First-principles data

crystal & symmetry & functional & remark & result \\
\hline
hexagonal CaInGe & P6_3/mmc, no. 194 & rev-vdW-DF2 & - & second-order elastic constant C33 46.79 GPa; second-order elastic constant C44 32.30 GPa; νH 0.263 \\
tetragonal Cs2HfCl5I & I4mm, no. 107 & PBEsol & - & second-order elastic constant C33 14.87 GPa; second-order elastic constant C44 7.01 GPa; maximum zone-centre vibrational frequency of the computational cell 315.8 cm^-1; νH 0.264; polycrystalline P-wave velocity 2.110 km/s; polycrystalline transverse sound velocity 1.195 km/s \\
ZrNbMn4 & P-3m1 & r2SCAN & doubtful: the cells may be in different spin or electronic states, so their differences needn't come from the stated change & second-order elastic constant C33 206.9 GPa; second-order elastic constant C44 80.90 GPa \\
tetragonal Y5SnSe4 & I4/m, no. 87 & PBEsol & - & second-order elastic constant C33 200.5 GPa; second-order elastic constant C44 24.06 GPa; νH 0.273; polycrystalline P-wave velocity 4.720 km/s; polycrystalline transverse sound velocity 2.639 km/s; elastic Debye temperature θD 302.0 K \\
hexagonal Ca2HfIr3 & P6_3/mmc, no. 194 & PBEsol & - & second-order elastic constant C33 255.3 GPa; second-order elastic constant C44 30.84 GPa; νH 0.340; polycrystalline P-wave velocity 4.187 km/s; polycrystalline transverse sound velocity 2.062 km/s; elastic Debye temperature θD 259.3 K \\
rhombohedral In6Sn & R-3, no. 148 & PBEsol & - & second-order elastic constant C33 74.32 GPa; second-order elastic constant C44 3.63 GPa; νH 0.435; polycrystalline P-wave velocity 2.679 km/s; polycrystalline transverse sound velocity 0.911 km/s; elastic Debye temperature θD 104.2 K \\
Rh2ZnIn2 & P4/mbm & PBEsol & - & second-order elastic constant C33 196.6 GPa; second-order elastic constant C44 67.24 GPa; νH 0.348; polycrystalline P-wave velocity 4.624 km/s; polycrystalline transverse sound velocity 2.232 km/s; elastic Debye temperature θD 290.9 K \\
tetragonal Cu4Ni & I4/m, no. 87 & PBEsol & - & second-order elastic constant C33 229.7 GPa; second-order elastic constant C44 101.8 GPa; νH 0.335; polycrystalline P-wave velocity 5.375 km/s; polycrystalline transverse sound velocity 2.679 km/s; elastic Debye temperature θD 401.6 K \\
tetragonal NbCo3Al2 & P4/mmm, no. 123 & PBEsol & - & second-order elastic constant C33 325.4 GPa; second-order elastic constant C44 136.4 GPa; νH 0.267; polycrystalline P-wave velocity 6.927 km/s; polycrystalline transverse sound velocity 3.904 km/s; elastic Debye temperature θD 564.1 K \\
rhombohedral In8PAs7 & R3m, no. 160 & PBEsol & - & second-order elastic constant C33 104.7 GPa; second-order elastic constant C44 23.20 GPa; νH 0.298; empirical-model Hv 4.002 GPa \\
hexagonal Sc6RuGe2 & P-62m, no. 189 & PBEsol & - & second-order elastic constant C33 127.9 GPa; second-order elastic constant C44 63.33 GPa; νH 0.269; polycrystalline P-wave velocity 5.674 km/s; polycrystalline transverse sound velocity 3.189 km/s; elastic Debye temperature θD 390.4 K \\
hexagonal BaHfAs2 & P6_3/mmc, no. 194 & PBEsol & - & second-order elastic constant C33 130.2 GPa; second-order elastic constant C44 57.98 GPa; νH 0.265; polycrystalline P-wave velocity 4.002 km/s; polycrystalline transverse sound velocity 2.263 km/s; elastic Debye temperature θD 255.1 K \\
tetragonal WPt5Cu4 & P4/mmm, no. 123 & PBEsol & - & second-order elastic constant C33 270.9 GPa; second-order elastic constant C44 120.8 GPa; νH 0.332; polycrystalline P-wave velocity 4.556 km/s; polycrystalline transverse sound velocity 2.287 km/s; elastic Debye temperature θD 319.8 K \\
rhombohedral SbAsP6 & R3, no. 146 & PBEsol & - & second-order elastic constant C33 40.58 GPa; second-order elastic constant C44 39.53 GPa; maximum zone-centre vibrational frequency of the computational cell 399.4 cm^-1; energy of mixing ΔE_mix (reference states: AsP3 and SbP3, both in space group R3) 9.771 meV/atom; νH 0.311; polycrystalline P-wave velocity 4.035 km/s \\
trigonal Hf4CN3 & P-3m1, no. 164 & PBEsol & - & second-order elastic constant C33 580.4 GPa; second-order elastic constant C44 129.3 GPa; νH 0.239; polycrystalline P-wave velocity 5.982 km/s; polycrystalline transverse sound velocity 3.505 km/s; elastic Debye temperature θD 510.5 K \\
tetragonal BaPd2Ag4 & I4/mmm, no. 139 & PBEsol & - & second-order elastic constant C33 167.1 GPa; second-order elastic constant C44 28.94 GPa; νH 0.360 \\
tetragonal MnAlSi & I4mm, no. 107 & r2SCAN & - & second-order elastic constant C33 309.4 GPa; second-order elastic constant C44 209.3 GPa; νH 0.179; polycrystalline P-wave velocity 8.756 km/s; polycrystalline transverse sound velocity 5.474 km/s; elastic Debye temperature θD 786.9 K \\
trigonal In2GaAs2Sb & P-3m1, no. 164 & r2SCAN & - & second-order elastic constant C33 99.99 GPa; second-order elastic constant C44 37.29 GPa; νH 0.314; polycrystalline P-wave velocity 3.915 km/s; polycrystalline transverse sound velocity 2.039 km/s; elastic Debye temperature θD 237.8 K \\
tetragonal Sc9ZrIn2 & P4/mmm, no. 123 & PBEsol & - & second-order elastic constant C33 97.35 GPa; second-order elastic constant C44 48.06 GPa; νH 0.264 \\
hexagonal Zr3Rh2PdAl3 & P-62m, no. 189 & PBEsol & - & second-order elastic constant C33 158.8 GPa; second-order elastic constant C44 84.60 GPa; νH 0.357; polycrystalline P-wave velocity 5.525 km/s; polycrystalline transverse sound velocity 2.605 km/s; elastic Debye temperature θD 339.6 K \\
rhombohedral NbCo3 & R-3m, no. 166 & r2SCAN & - & second-order elastic constant C33 488.3 GPa; second-order elastic constant C44 121.9 GPa; νH 0.277; polycrystalline P-wave velocity 6.783 km/s; polycrystalline transverse sound velocity 3.766 km/s; elastic Debye temperature θD 550.5 K \\
Sc7Hf2 & P-31m & HSE06 & - & second-order elastic constant C33 153.5 GPa; second-order elastic constant C44 15.44 GPa; νH 0.315 \\
rhombohedral Y2Pt6P & R-3m, no. 166 & PBEsol & - & second-order elastic constant C33 286.6 GPa; second-order elastic constant C44 57.07 GPa; νH 0.339; polycrystalline P-wave velocity 4.405 km/s; polycrystalline transverse sound velocity 2.175 km/s; elastic Debye temperature θD 282.4 K \\
tetragonal YHfCu4 & P4/mmm, no. 123 & PBEsol & - & second-order elastic constant C33 179.8 GPa; second-order elastic constant C44 49.87 GPa; νH 0.345 \\
tetragonal Ta3Cu2 & I4/mmm, no. 139 & PBEsol & - & second-order elastic constant C33 304.1 GPa; second-order elastic constant C44 81.65 GPa; νH 0.337 \\
Ba2PtCuZn6 & R-3m & PBEsol & - & second-order elastic constant C33 79.24 GPa; second-order elastic constant C44 27.60 GPa; νH 0.371; polycrystalline P-wave velocity 3.490 km/s; polycrystalline transverse sound velocity 1.579 km/s; elastic Debye temperature θD 191.4 K \\
tetragonal Ti4Ga5Sn & P4/m, no. 83 & PBEsol & - & second-order elastic constant C33 190.5 GPa; second-order elastic constant C44 93.70 GPa; νH 0.241; polycrystalline P-wave velocity 5.561 km/s; polycrystalline transverse sound velocity 3.250 km/s; elastic Debye temperature θD 426.6 K \\
tetragonal SrPdSb & I4_1md, no. 109 & PBEsol & - & second-order elastic constant C33 128.3 GPa; second-order elastic constant C44 24.70 GPa; νH 0.333; polycrystalline P-wave velocity 3.846 km/s; polycrystalline transverse sound velocity 1.923 km/s; elastic Debye temperature θD 215.9 K \\
trigonal Ti2TaAlC2 & P-3m1, no. 164 & HSEsol & - & second-order elastic constant C33 364.9 GPa; second-order elastic constant C44 160.4 GPa; νH 0.189 \\
tetragonal Ti4VN4 & I4/m, no. 87 & PBEsol & - & second-order elastic constant C33 542.2 GPa; second-order elastic constant C44 141.4 GPa; νH 0.235; polycrystalline P-wave velocity 9.280 km/s; polycrystalline transverse sound velocity 5.459 km/s; elastic Debye temperature θD 836.6 K \\
rhombohedral BaPt3 & R-3m, no. 166 & PBEsol & - & second-order elastic constant C33 130.0 GPa; second-order elastic constant C44 4.12 GPa; νH 0.322 \\
trigonal Ba3InSb2O9 & P-3m1, no. 164 & HSE06 & - & second-order elastic constant C33 252.3 GPa; second-order elastic constant C44 83.91 GPa; νH 0.257 \\